Q: What does PBEsol give for CaFe2Al3 intermetallic (No. 123) (lattice fixed to that of CaRu2Al3)?
A: The density of states within about 0.2 eV of the Fermi level is 0.841 states/eV per atom, the spin polarisation near the Fermi level is -34.39 % and the largest spin moment on one atom is 1.732 μB.

Task: estimate the PBEsol result for In4SbAs3 (No. 221).
Answer: volume 23.9 Å³/atom